Simulation summary

Q: What does DFT (LDA) give for TiSi4C4Sn [Cm, monoclinic] (remark: doubtful: it includes the strain energy of another functional's geometry)?
A: The E_form is 0.22 eV atom⁻¹.

Task: estimate the DFT-HSE06 result for MgSc2Rh [P4/mmm, tetragonal].
Answer: arithmetic mean of the Voigt and Reuss shear moduli 33.24 GPa, E_VRH 86.86 GPa, C11 127.5 GPa, C12 69.39 GPa, C13 62.05 GPa and C33 72.55 GPa

Q: What does DFT-HSE06 give for TlRbSn2O3 [R-3m, rhombohedral] (with the lattice vectors of CsRbSn2O3)?
A: The computed E_gap is 1.29 eV.

Task: estimate the r²SCAN+D3(BJ) result for Ta2WMoSe8 [P-6m2, hexagonal] (+1.6% uniaxial deformation along [11-20]).
Answer: cell volume per atom 21.5 Å³ per atom

Q: What does DFT-r2SCAN give for MgNa2SnTe4 [I-4, tetragonal] (remark: doubtful: it relaxed to a cell whose proportions differ from the given one's by over 8%)?
A: The hole effective mass (harmonic mean over directions) is 0.537 m₀, the arithmetic mean of the Voigt and Reuss shear moduli is 5.33 GPa, the E_VRH is 14.60 GPa, the C11 is 36.11 GPa and the C12 is 18.38 GPa.

Q: What does PBEsol+DMFT give for ZrFeCo4 [F-43m, cubic] ((001) biaxial strain, ε = -2.4%)?
A: The computed E_gap is 0.00 eV.

Q: What does TASK give for Zr4TiIn5 [P4/mmm, tetragonal]?
A: The optical reflectivity at a wavelength of 589 nm is 45.51 %, the index of refraction at 589 nm is 3.060, the Im(ñ) at 589 nm is 2.445, the index of refraction at 193 nm is 1.554 and the Im(ñ) at 193 nm is 2.825.

Task: estimate the DFT-PBEsol result for NpFe2Si2 [I4/mmm, tetragonal].
Answer: density of states N(E) averaged over approximately EF ± 0.2 eV 2.164 states/eV per atom, spin polarisation near the Fermi level 71.15 % and maximum local spin moment 3.066 Bohr magnetons

Task: estimate the r²SCAN+D3(BJ) result for C12H4I4O2S4 [P-1] (at 3 GPa).
Answer: distance from hydrogen to the furthest atom in its first coordination sphere 1.077 Å and ΔV/V0 -12.90 %

Q: What does PBEsol+DMFT give for Mn3FePd4 [P4/mmm, tetragonal] (remark: not the ground state)?
A: The largest long-lived d-shell local moment in the paramagnetic state is 3.952 Bohr magnetons and the largest instantaneous d-shell magnetic moment is 4.042 Bohr magnetons.

Task: estimate the DFT-PBEsol result for La2NiSi3 [P-62m, hexagonal].
Answer: cell volume per atom 19.9 Å³ per atom

Task: estimate the rigid-ion Morse (force field) result for Sr2Sc2O5 [P4/mmm, tetragonal] (biaxially strained by -2.25% in the (100) plane, cell otherwise fixed).
Answer: total energy per atom referenced to zero strain 12.40 meV/atom and mean in-plane stress σ∥ (positive = tensile) -6.363 GPa

Task: estimate the PBEsol+DMFT result for MgLaNi2Al2 [P-3m1].
Answer: largest long-lived d-shell local moment in the paramagnetic state 0.052 Bohr magnetons, largest instantaneous d-shell magnetic moment 0.945 Bohr magnetons and quasiparticle mass enhancement 1.111

Q: What does DFT-PBEsol give for Ru2PtNiAl4 [P4mm]?
A: The incompressibility is 201 GPa.

Q: What does DFT-HSE06 give for CoRu2Sb [Fm-3m, cubic] ((111) biaxial strain, ε = +1%)?
A: The computed E_gap is 0.00 eV.

Task: estimate the DFT-r2SCAN result for CaBeSbH [P3m1, trigonal].
Answer: hole effective mass (harmonic mean over directions) 0.324 m₀, arithmetic mean of the Voigt and Reuss shear moduli 42.69 GPa, E_VRH 102.0 GPa, C11 134.6 GPa and C12 31.45 GPa